Computed values

tetragonal mercuric sulfide (HgS) [P4₂/mnm], (100) surface, thickness t = 14.3 Å
functional: r²SCAN+D3(BJ)
electron affinity χ: 5.08 eV

monoclinic ordered In₀.₅Al₀.₅Se(010) slab [Cc], thickness t = 13.0 Å
functional: DFT (r2SCAN)
electron affinity χ: 3.69 eV

monoclinic CsPdBr₃(110) slab [C2/c], thickness t = 6.3 Å
functional: DFT-LDA
electron affinity χ: 4.15 eV

trigonal antimony tritelluride (Sb₂Te₃) [P3̄m1], nanosheet, 3 monolayers
functional: optB88-vdW
electron affinity χ: 4.63 eV

ordered In₀.₅Ga₀.₅Te, nanosheet
functional: r²SCAN+rVV10
remark: doubtful
electron affinity χ: 3.99 eV

orthorhombic PbSn₂Te₃(100) slab [Immm], thickness t = 9.0 Å
functional: HSEsol+SOC
electron affinity χ: 4.02 eV

Cd3Zn2Se2Te3 [Imm2], (100) surface, 8.7 Å film
functional: r²SCAN+rVV10
electron affinity χ: 3.77 eV

rhombohedral Mg₂Cd₃SeTe₄(112̄0) slab [R3m], thickness t = 6.8 Å
functional: TASK
electron affinity χ: 2.79 eV

orthorhombic CuBiSF₂(110) slab [Cmcm], thickness t = 14.7 Å
functional: HLE16
electron affinity χ: 4.08 eV

monoclinic Ge₂Si₅(100) slab [C2/m], hydrogen-terminated film, 15.7 Å thick
functional: DFT (PBEsol)
electron affinity χ: 3.82 eV

rhombohedral CaMgP₂Se₆ [R3], nanosheet, 2 monolayers
functional: HSE06+D3
electron affinity χ: 3.71 eV

tetragonal CsRbBr₂F₂(100) slab [I4mm], thickness t = 6.2 Å
functional: DFT (r2SCAN)
electron affinity χ: 3.62 eV

monoclinic AgIn₂Te₃I(010) slab [Cm], thickness t = 6.7 Å
functional: hybrid DFT (HSE06)
electron affinity χ: 4.19 eV

orthorhombic Cs₂AgVS₄(010) slab [Fddd], thickness t = 10.5 Å
functional: hybrid DFT (HSE06)
electron affinity χ: 3.30 eV

orthorhombic Al₃BP₃As(100) slab [Pmm2], thickness t = 9.2 Å
functional: vdW-DF3-opt2
electron affinity χ: 5.13 eV

rhombohedral ordered PbS₀.₆Te₀.₄(010) slab [R3̄m], thickness t = 8.7 Å
functional: SOGGA
electron affinity χ: 3.45 eV

rhombohedral chromium trichloride, nanosheet, 2 monolayers
functional: hybrid DFT (HSE06)
electron affinity χ: 4.51 eV

Y2Sc2AlN5 [C2/m], (100) surface, 18.8 Å film
functional: DFT-LDA
electron affinity χ: 3.11 eV

ilmenite nickel titanium oxide(112̄0) slab [R3̄], thickness t = 7.5 Å
functional: HISS
remark: not the ground state
electron affinity χ: 3.81 eV

RhAsTe [Pca21], (100) surface, 9.2 Å film
functional: HSEsol
electron affinity χ: 4.78 eV

orthorhombic Rb₂NiS₂(100) slab [Immm], thickness t = 10.3 Å
functional: EV93
electron affinity χ: 1.73 eV

Hf2VS4Se2 [C2/m], sheet, 2 layers
functional: HSEsol
remark: doubtful
electron affinity χ: 5.77 eV

Bi₂S₂Se, neutral vacant selenium site (VSe) in a sheet, 35-atom supercell
functional: DFT (PBEsol)
electron affinity χ: 4.88 eV

ScCuSe2 [C2/m], (110) surface, 11.1 Å film
functional: HSE12s
electron affinity χ: 3.85 eV